First-principles data

crystal; case; method; remark; result
the aqueous cleavage of the Ge-Si bond of Ge(SiH3)3-SiH3 (a cluster model of SiGe) by HF with H3O⁺; 3 further explicit waters, etchant at 1 mol/L, its parts already together, direct path with no adduct; ωB97M-V/C-PCM//B3LYP-D4; this method missed its lab check; "Gibbs energy of the reactant complex relative to the separated reactants (25 °C) 40.4 kJ/mol; Gibbs energy of the transition state relative to the separated reactants (Ge-F forms, Ge-Si breaks and 3 H transfers, 25 °C) 197.1 kJ/mol; Gibbs energy of the product complex relative to the separated reactants (25 °C) 36.9 kJ/mol"
wet-etch step in which aqueous H3O⁺ hydrolyzes the Si-C bond of a SiF3-CH2Si(OH)3 cluster representing SiC or SiCO; 3 extra explicit H2O, [etchant] = 1 M, associative pathway; ωB97M-V/C-PCM//B3LYP-D4; "this method missed its lab check; probably too high, as the hydronium must stay beside the bond"; "Gibbs energy of the reactant complex relative to the separated reactants (25 °C) 38.5 kJ/mol; Gibbs energy of the first transition state relative to the separated reactants (Si-O forms and H transfer, 25 °C) 108.8 kJ/mol; Gibbs energy of the intermediate relative to the separated reactants (adduct, 25 °C) 90.4 kJ/mol; Gibbs energy of the second transition state relative to the separated reactants (Si-C breaks and H transfer, 25 °C) 198.1 kJ/mol; Gibbs energy of the product complex relative to the separated reactants (25 °C) -40.9 kJ/mol"
cleavage of the Ta–O bond by aqueous H2PO4⁻ in the TaO(OH)2-OTaO(OH)2 cluster model of Ta2O5; 3 additional explicit H₂O, etchant at 1 mol L⁻¹, path starting with binding of the new group at the metal center; ωB97M-V/C-PCM//B3LYP-D4; "this method missed its lab check; includes the metal's uptake of water; the metal may hold too few waters; forms with a further bridge, which can be much lower, were left out"; "Gibbs energy of the reactant complex relative to the separated reactants (25 °C) -125.3 kJ/mol; Gibbs energy of the first transition state relative to the separated reactants (Ta-O forms, 25 °C) -113.7 kJ/mol; Gibbs energy of the first intermediate relative to the separated reactants (with the bond whole and a new group other than water on the metal, 25 °C) -167.7 kJ/mol; Gibbs energy of the second transition state relative to the separated reactants (H transfer, 25 °C) -143.1 kJ/mol; Gibbs energy of the second intermediate relative to the separated reactants (with the bond whole and a new group other than water on the metal, 25 °C) -148.2 kJ/mol; Gibbs energy of the third transition state relative to the separated reactants (Ta-O breaks, 25 °C) -111.7 kJ/mol"
the aqueous cleavage of the Si-O bond of Si(OH)3-OC2H5 (a cluster model of deposited SiO2) by HF with H3O⁺; 3 further explicit waters, etchant at 1 mol/L, its parts already together, associative path; LC-ωPBE-D3(BJ)/SMD//B3LYP-D4; this method missed its lab check; "Gibbs energy of the reactant complex relative to the separated reactants (25 °C) 24.9 kJ/mol; Gibbs energy of the first transition state relative to the separated reactants (Si-F forms and 3 H transfers, 25 °C) 64.7 kJ/mol; Gibbs energy of the intermediate relative to the separated reactants (adduct, 25 °C) 14.6 kJ/mol; Gibbs energy of the second transition state relative to the separated reactants (Si-O breaks, 25 °C) 22.5 kJ/mol; Gibbs energy of the product complex relative to the separated reactants (25 °C) 0.7 kJ/mol"
aqueous-phase scission of the titanium–oxygen bond in Ti(OH)3-OTi(OH)3 (a molecular model for TiO2) by HF; 6 additional explicit H₂O, etchant at 1 mol L⁻¹, path starting with binding of the new group at the metal center; PBE0-D3(BJ)/SMD//B3LYP-D4; "this method missed its lab check; includes the metal's uptake of water; the metal may hold too few waters; forms with a further bridge, which can be much lower, were left out"; "Gibbs energy of the reactant complex relative to the separated reactants (25 °C) 0.1 kJ/mol; Gibbs energy of the first transition state relative to the separated reactants (Ti-F forms, 25 °C) 26.0 kJ/mol; Gibbs energy of the intermediate relative to the separated reactants (with the bond whole and a new group other than water on the metal, 25 °C) -32.8 kJ/mol; Gibbs energy of the second transition state relative to the separated reactants (Ti-O breaks, 25 °C) 12.9 kJ/mol; Gibbs energy of the product complex relative to the separated reactants (25 °C) -3.6 kJ/mol"
aqueous cleavage of the Si-O bond of Si(C(CH3)3)(CH3)2-OSiH3 (a cluster model of a silylated oxide or low-k film) by water (helped by H3PO4); 3 additional explicit water molecules, 1 M etchant, direct pathway without adduct formation; ωB97M-V/C-PCM//B3LYP-D4; this method missed its lab check; "Gibbs energy of the reactant complex relative to the separated reactants (25 °C) 35.6 kJ/mol; Gibbs energy of the transition state relative to the separated reactants (Si-O forms, Si-O breaks and 2 H transfers, 25 °C) 131.2 kJ/mol; Gibbs energy of the product complex relative to the separated reactants (25 °C) 41.4 kJ/mol"
the aqueous oxidation of the Ge-H bond of GeH2(SiH3)-H (a cluster model of SiGe) by H2O2 with F⁻; 3 further explicit waters, etchant at 1 mol/L, its parts already together, one-step oxidation; PBE0-D3(BJ)/SMD//B3LYP-D4; this method missed its lab check; "Gibbs energy of the reactant complex relative to the separated reactants (25 °C) 23.5 kJ/mol; Gibbs energy of the transition state relative to the separated reactants (Ge-O forms, H-O forms, Ge-H breaks, O-O breaks and H transfer, 25 °C) 132.5 kJ/mol; Gibbs energy of the product complex relative to the separated reactants (25 °C) -341.9 kJ/mol"
HF2⁻-mediated Si–N bond breaking in the SiF3-NHSiH3 cluster model of silicon nitride in water; 6 extra explicit H2O, [etchant] = 1 M, associative pathway; PBE0-D3(BJ)/SMD//B3LYP-D4; this method missed its lab check; "Gibbs energy of the reactant complex relative to the separated reactants (25 °C) 30.6 kJ/mol; Gibbs energy of the first intermediate relative to the separated reactants (adduct, 25 °C) 4.6 kJ/mol; Gibbs energy of the second transition state relative to the separated reactants (4 H transfers, 25 °C) 6.6 kJ/mol; Gibbs energy of the second intermediate relative to the separated reactants (adduct, 25 °C) 0.6 kJ/mol; Gibbs energy of the third transition state relative to the separated reactants (2 H transfers, 25 °C) 4.0 kJ/mol; Gibbs energy of the third intermediate relative to the separated reactants (adduct, 25 °C) -6.7 kJ/mol"
Si-Si oxidation in Si(OH)3-Si(SiH3)2GeH3 (SiGe model cluster) by H2O2(aq); multistep oxidation in 1 M etchant with 3 extra explicit solvent waters; ωB97M-V/C-PCM//B3LYP-D4; this method missed its lab check; "Gibbs energy of the reactant complex relative to the separated reactants (25 °C) 22.3 kJ/mol; Gibbs energy of the intermediate relative to the separated reactants (adduct, 25 °C) 71.0 kJ/mol; Gibbs energy of the second transition state relative to the separated reactants (Si-O forms, Si-Si breaks, O-O breaks and H transfer, 25 °C) 106.4 kJ/mol; Gibbs energy of the product complex relative to the separated reactants (25 °C) -503.4 kJ/mol"
oxidative attack of aqueous ClO⁻ on the Ge–H bond of GeH3-H; microsolvated by 3 additional waters, 1 mol/L etchant, concerted oxidation; ωB97M-V/SMD//B3LYP-D4; this method missed its lab check; "Gibbs energy of the reactant complex relative to the separated reactants (25 °C) 27.4 kJ/mol; Gibbs energy of the transition state relative to the separated reactants (Ge-O forms, H-O forms, Ge-H breaks and O-Cl breaks, 25 °C) 134.8 kJ/mol; Gibbs energy of the product complex relative to the separated reactants (25 °C) -318.9 kJ/mol"
aqueous cleavage of the Si-C bond of SiF3-CH2Cl (a cluster model of a low-k film, as made or after a plasma) by OH⁻; 3 extra explicit H2O, [etchant] = 1 M, associative pathway; LC-ωPBE-D3(BJ)/SMD//B3LYP-D4; this method missed its lab check; "Gibbs energy of the reactant complex relative to the separated reactants (25 °C) 34.5 kJ/mol; Gibbs energy of the first intermediate relative to the separated reactants (adduct, 25 °C) -64.8 kJ/mol; Gibbs energy of the second transition state relative to the separated reactants (Si-O forms, 25 °C) -32.0 kJ/mol; Gibbs energy of the second intermediate relative to the separated reactants (adduct, 25 °C) -36.1 kJ/mol; Gibbs energy of the third transition state relative to the separated reactants (Si-C breaks and H transfer, 25 °C) 64.4 kJ/mol; Gibbs energy of the product complex relative to the separated reactants (25 °C) -165.9 kJ/mol"